According to MACE-MPA-0 (machine-learned potential), Sc2Cu2Bi (space group P4/mbm) has an incompressibility of 75 GPa.